Calculated properties

[PET-OMat-S (machine-learned potential)] BaGa [R3̄m, #166]: lowest optical phonon frequency at Γ (imaginary shown as negative) = 35.35 cm^-1
[DFT (r2SCAN)] Ga₃AlPAs₃ [Pmm2, #25], +3% biaxial (001) strain at constant perpendicular cell length: lowest optical phonon frequency at Γ (imaginary shown as negative) = 74.01 cm^-1
[DFT-PBEsol] CoNiCuSn₂ [P3m1, #156], +2% (112̄0) biaxial strain: lowest optical phonon frequency at Γ (imaginary shown as negative) = 99.35 cm^-1
[hybrid DFT (HSE06)] Ba₂LiAuO₄ [P4/mmm, #123]: lowest optical phonon frequency at Γ (imaginary shown as negative) = 32.89 cm^-1
[hybrid DFT (HSE06)] AuInTe2 [P1]: lowest optical phonon frequency at Γ (imaginary shown as negative) = 26.18 cm^-1
[DFT-PBEsol] Rh₂CuAl₅ [Pm, #6]: lowest optical phonon frequency at Γ (imaginary shown as negative) = 92.05 cm^-1, λ = 0.251, average distance an electron travels between collisions at 300 K = 11.75 nm
[DFT (r2SCAN)] BaSiP₂O₈ [C2/m, #12], P = 3 GPa: lowest optical phonon frequency at Γ (imaginary shown as negative) = 93.30 cm^-1, average high-frequency dielectric constant = 2.768, zero-frequency electronic refractive index (directional average) = 1.664
[GFN1-xTB (tight binding)] In2Al3P5 [I-4m2]: lowest optical phonon frequency at Γ (imaginary shown as negative) = 49.65 cm^-1
[DFT-PBEsol] Sc₅Cr [Cmmm, #65] (remark: not the ground state): lowest optical phonon frequency at Γ (imaginary shown as negative) = 61.08 cm^-1
[PET-MAD-S 1.6 (machine-learned potential)] VHf₂NbC₄ [Cmmm, #65]: lowest optical phonon frequency at Γ (imaginary shown as negative) = 66.66 cm^-1
[DFT (r2SCAN)] La2Rh4NiPdB2 [I4/mmm], +3% uniaxial strain along [001], other dimensions held: lowest optical phonon frequency at Γ (imaginary shown as negative) = 40.53 cm^-1
[Stillinger-Weber (force field)] HgZn₄Te₅ [R3m, #160], +1.5% strain applied along the [11̄00] axis: lowest optical phonon frequency at Γ (imaginary shown as negative) = 26.73 cm^-1
[SevenNet-l3i5 (machine-learned potential)] Cd₃In₂O₆ [R3m, #160]: lowest optical phonon frequency at Γ (imaginary shown as negative) = 32.87 cm^-1
[PET-OMat-S (machine-learned potential)] MgPtPd₂ [P4/mmm, #123], +2% (001) biaxial strain: lowest optical phonon frequency at Γ (imaginary shown as negative) = 108.2 cm^-1
[DFT (r2SCAN)] GeSi₂ [Imma, #74], -1% strain applied along the [010] axis: lowest optical phonon frequency at Γ (imaginary shown as negative) = 109.5 cm^-1, average κ_L at 300 K = 59.89 W/(m K), mean phonon thermal conductivity κ_ph at 300 K, excluding phonon-isotope scattering = 67.53 W/(m K)
[DFT (r2SCAN)] Cd₂PdCuP₂ [P6̄m2, #187]: lowest optical phonon frequency at Γ (imaginary shown as negative) = -81.01 cm^-1
[DFT-PBEsol] CdBe2S2Se [Imm2]: lowest optical phonon frequency at Γ (imaginary shown as negative) = 82.41 cm^-1, average high-frequency dielectric constant = 6.239, zero-frequency electronic refractive index (directional average) = 2.498
[DFT (LDA)] LiN₃ [R3̄m, #166]: lowest optical phonon frequency at Γ (imaginary shown as negative) = 137.4 cm^-1
[DFT-PBEsol] TiAlCu2 [P4/nmm]: lowest optical phonon frequency at Γ (imaginary shown as negative) = 92.65 cm^-1, basal-plane resistivity due to electron-phonon scattering at 300 K = 17.51 μΩ·cm, phonon contribution to the c-axis resistivity at 300 K = 23.05 μΩ·cm, λ = 0.331, average distance an electron travels between collisions at 300 K = 6.513 nm
[DFT (r2SCAN)] Mg₂GaPN₄ [Pmn2₁, #31], +1.6% (001) biaxial strain: lowest optical phonon frequency at Γ (imaginary shown as negative) = 154.6 cm^-1, average high-frequency dielectric constant = 4.415, zero-frequency electronic refractive index (directional average) = 2.101
[MACE-MPA-0 (machine-learned potential)] YRh2Sn [I4/mmm] (remark: doubtful: it relaxed to a cell whose proportions differ from the given one's by over 8%): lowest optical phonon frequency at Γ (imaginary shown as negative) = 119.7 cm^-1
[HISS] Pt₂CoAl₃ [P4/mmm, #123], -0.75% strain applied along the [110] axis: lowest optical phonon frequency at Γ (imaginary shown as negative) = 52.31 cm^-1
[r2SCAN+D3(BJ)] ZrSe3 [P21/m], -2% uniaxial strain along [010]: lowest optical phonon frequency at Γ (imaginary shown as negative) = 49.79 cm^-1
[DFT-PBEsol] Al4CO4 [Cmc21], +1% biaxial strain in the (001) plane, other dimensions held: lowest optical phonon frequency at Γ (imaginary shown as negative) = 152.9 cm^-1, average high-frequency dielectric constant = 3.373, zero-frequency electronic refractive index (directional average) = 1.837 [lab value: unstrained Al4CO4 (orthorhombic): refractive index = 1.985 (at 589 nm, least principal value)]